Computed values

1. CaLaAuGa (P4/nmm): GGA-PBEsol density of states within about 0.4 eV of the Fermi energy 0.757 states/eV per atom
2. CuPt-ordered InAs₀.₅Sb₀.₅ (R3m, No. 160): MS1 density of states within about 0.4 eV of the Fermi energy 0.059 states/eV per atom
3. trigonal Ni₉AuSn₂ (P3̄m1, No. 164): GGA-PBEsol density of states within about 0.4 eV of the Fermi energy 1.237 states/eV per atom
4. tetragonal FeCo₂Ni₉ (P4/mmm, No. 123), under an applied pressure of 8 GPa: PBEsol+SOC density of states within about 0.4 eV of the Fermi energy 1.224 states/eV per atom, maximum local spin moment 2.712 Bohr magnetons, maximum absolute m_orb over all atomic sites 0.097 Bohr magnetons
5. orthorhombic Ti₆Co₅Ir (Immm, No. 71): r2SCAN meta-GGA density of states within about 0.4 eV of the Fermi energy 0.639 states/eV per atom, spin polarization near EF 65.08 %, maximum local spin moment 1.467 Bohr magnetons
6. monoclinic MoWPt₄Si₆ (Pm, No. 6), (001)-plane biaxial strain: -3%: WC density of states within about 0.4 eV of the Fermi energy 0.223 states/eV per atom
7. tetragonal Fe₈GaC₄ (I4/m, No. 87): r2SCAN meta-GGA density of states within about 0.4 eV of the Fermi energy 0.683 states/eV per atom, spin polarization near EF -64.86 %, maximum local spin moment 1.939 Bohr magnetons
8. tetragonal IrAlO₄ (I4₁md, No. 109), +1% strain applied along the [110] axis: optB88-vdW density of states within about 0.4 eV of the Fermi energy 0.327 states/eV per atom